r²SCAN gives hexagonal Al3 Hf3 Ti2 (space group #193) an energy of formation of -0.39 eV per atom.
r2SCAN+rVV10 predicts that monoclinic Hf1 O4 Sn1 (space group #13) has a net moment of 0.00 μB per atom.
r²SCAN gives tetragonal Ge4 Sc2 Zr3 (space group #92) an energy of formation of -0.90 eV per atom.
r²SCAN gives tetragonal Ba6 Ga2 O10 (space group #87) an energy of formation of -2.55 eV per atom.
RPBE gives the (11-23) surface of Mn3WSe6 (space group R3) an adsorption energy of H by RPBE of -0.01 eV.
r²SCAN gives cubic Hf1 Os2 Zr1 (space group #225) a bulk modulus of 229 GPa.
r2SCAN+rVV10 gives Ga2SiTe (space group I-42d) a density of 4.81 g/cm³, an energy above competing phases of 28 meV/atom and a cohesive energy of 3.53 eV/atom.
r²SCAN predicts that trigonal Hf1 Mn1 Sb2 (space group #164) has an energy of the cheapest swap of two unlike atoms of 0.76 eV.
r²SCAN gives trigonal Al2 Mo1 Ti3 (space group #164) a volume of 15.9 Å³ per atom.
r²SCAN predicts that a (103)-oriented triclinic N9 Sc1 Ti9 surface (space group #2) has a work function of 2.75 eV.
r²SCAN gives orthorhombic Cu1 Ga2 Y1 (space group #65) a density of 6.63 g/cm³, an energy above competing phases of 10 meV/atom, a cohesive energy of 4.01 eV/atom and a states at Fermi level of 0.45 per eV per atom.
PBE0 gives tetragonal Ba2 Hf1 O4 (space group #139) a net moment of 0.00 μB per atom.